- clean 2×1 Si(001) with all top-layer sites occupied by arsenic, reaction Al (adatom) + As (top layer) → Al (top layer) + As (adatom) (an adatom's exchange into the top layer), lateral cell area of 2.36 nm²: rev-vdW-DF2//r²SCAN+rVV10 (remark: not checked against measurements; a lower path may exist) activation barrier 1.32 eV, reverse barrier 0.86 eV
- a-SiO$_{2}$ surface covered with fluorine at 4.1 atoms/nm², inhibitor layer of (dimethylamino)trimethylsilane (bound by SiMe3(NMe2) → SiC3H9* + C2H6N*, opening a bond of the surface), slab cell with a surface area of 1.45 nm²: ωB97M-V//r²SCAN+rVV10 (remark: r2SCAN+rVV10 missed its lab check on layers' densities and losses; one more molecule would fit; one patch of a glass that a learned potential made; sensitive to the site; the slab has a lower form; this layer may not form) reaction energy per added molecule (from 0 to 0.7 per nm²) -2.37 eV, reaction energy per added molecule (from 0.7 to 1.4 per nm²) -0.79 eV
- gas-phase dissociative ionization e⁻ + Sn(CH2Ph)Cl3 → Sn(CH2Ph)Cl2⁺ + Cl + 2 e⁻: PBE0-D3(BJ)//ωB97X-D3(BJ) (remark: not checked against measurements) thermochemical threshold energy at 0 K 11.03 eV
- gas-phase reaction MoOCl4 + B(OH)(OSiH3)2 → Mo(OB(OSiH3)2)(OH)Cl4, second reactant: a molecular model of boron's hydroxyl; surface modeled: silica: ωB97M-V//ωB97X-D3(BJ) (ωB97X-V for some structures) Eckart tunneling factor at the highest transition state (100 °C) 3.7, Eckart tunneling factor at the highest transition state (200 °C) 2.1, Eckart tunneling factor at the highest transition state (300 °C) 1.7, Eckart tunneling factor at the highest transition state (400 °C) 1.4
- polar orthorhombic (Pca21) Hf0.5Zr0.5O2 with Y on 6.25% of the cation sites and compensating vacancies on 1.56% of the O sites, (111) film at -1% biaxial strain, one quasi-random Hf15Zr15Y2O63 cell, uniform polarization reversal with oxygen crossing the cation planes, through Pbcm: r²SCAN+rVV10 mean travel of the anions relative to the cations 0.692 Å, effective charge of an anion over its travel -2.02 e
- CH2N adsorbed on Si-terminated hexagonal MoSi2(10-11): r²SCAN+rVV10//rev-vdW-DF2 (remark: the same calculation in rev-vdW-DF2 missed its lab check) formation energy (against CH4(g), NH3(g) and H2(g)) 0.99 eV
- surface reaction CHF$_{2}$_ads → CF$_{2}$_ads + H_ads on single-crystal Ir(211): optB88-vdW//rev-vdW-DF2 (remark: the same calculation in rev-vdW-DF2 missed its lab check; the saddle is mainly another motion than the bond's breaking) activation barrier from the adsorbed reactant 0.24 eV
- tantalum(V) nitride (Cmcm), Mo atom occupying a Ta lattice site (MoTa), 8f position, CN = 6 (N), average neighbour distance 2.09 Å: HSE06 emission width at 300 K (hole capture at charge 0) 0.53 eV
- gaseous MoCl4(NCMe)⁺, doublet, cation of: (acetonitrile)tetrachloromolybdenum: ωB97X-D3(BJ) Hirshfeld charge on the Mo atom 0.75 e, least positive Hirshfeld charge on one Cl atom -0.02 e, most positive Hirshfeld charge on one Cl atom 0.01 e, Hirshfeld charge on the acetonitrile ligand 0.30 e, Hirshfeld spin population on the Mo atom 0.76, lowest Hirshfeld spin population on one Cl atom 0.01
- tantalum trialuminide (I4/mmm), D022 structure, in shear on (010) along [100], other stresses relaxed: PBEsol (remark: the same calculation in r2SCAN missed its lab check) ideal shear strength (first peak of the true stress) 23.4 GPa
- wurtzite GaN co-doped with Mg (4.17% of cation sites) and Sn (4.17% of cation sites), cell and ions relaxed to zero stress, single Ga$_{44}$Mg$_{2}$Sn$_{2}$N$_{48}$ SQS cell: r²SCAN (remark: not checked against measurements) longitudinal sound speed along c at open circuit 7.99 km/s
- Si(100)-(2×1), with one H on each dimer atom, Ta atom (bonded to H and 5 Cl) of intact adsorbed TaCl5, coverage 0.85 per nm²: r²SCAN on r²SCAN+rVV10 geometries (remark: less sure, as electrons probably drifted into a level that the hole pulls down) Bader charge of Ta (with the core hole, counting its charge) 2.15 e, adsorbate's gain of Bader electrons with the core hole (which overstates the charge transfer) 0.29
- HF adsorbate on NH$_{2}$/NH-terminated β-Si$_{3}$N$_{4}$(0001) (6.0 NH$_{2}$ nm⁻², 6.0 NH nm⁻²), coverage 0.67 × 10¹⁴ cm⁻², molecular state: RPA@PBEsol//r²SCAN+rVV10 (remark: not checked against measurements) adsorption energy (negative if bound) -0.56 eV
- bond scission of adsorbed CHCN that gives CH* and CN* on the Si-terminated (111) surface of NiSi$_{2}$: harmonic transition-state theory on r²SCAN+rVV10//rev-vdW-DF2 (remark: the same calculation in rev-vdW-DF2 missed its lab check on barriers) log10 of the forward rate constant in s⁻¹ (200 °C) -7.7, log10 of the forward rate constant in s⁻¹ (300 °C) -4.1, log10 of the forward rate constant in s⁻¹ (400 °C) -1.6, log10 of the backward rate constant in s⁻¹ (300 °C, per site at unit coverages) 3.6
- Cu (111), bare, reaction HfI4 → HfI3* + I* at a full inhibitor layer of 3-hexyne (bound by hexyne → C6H9* + ½ H2; 2.7 per nm²), at a gas pressure of 10 Pa, in a 1.48 nm² simulation cell: transition-state theory on r²SCAN+rVV10 (remark: not checked against measurements; the inhibitors move aside, over an unknown barrier; the product can fall back, so it assumes a further step that takes 1 s; with estimated vibrations) log10 of the net rate per site in s⁻¹, ignoring competing reactions (150 °C) -0.9, log10 of the net rate per site in s⁻¹, ignoring competing reactions (250 °C) -2.2, log10 of the net rate per site in s⁻¹, ignoring competing reactions (350 °C) -4.0
- organosilicate glass (SiCOH) with one methyl group to each Si (modelled as Si22C22O33H66), one H2O molecule, at one cell's bottleneck, centred 1.62 Å from the nearest atom of the undisturbed glass, closest contact H to O 1.94 Å, at the transition state: r²SCAN+rVV10 (remark: the glass is a bond-switching model) harmonic wavenumber of the guest with the glass held still (highest mode) 3820 cm-1, harmonic wavenumber of the guest with the glass held still (2nd highest mode) 3630 cm-1, harmonic wavenumber of the guest with the glass held still (3rd highest mode) 1620 cm-1, harmonic wavenumber of the guest with the glass held still (4th highest mode) 610 cm-1, harmonic wavenumber of the guest with the glass held still (5th highest mode) 310 cm-1, harmonic wavenumber of the guest with the glass held still (6th highest mode) 260 cm-1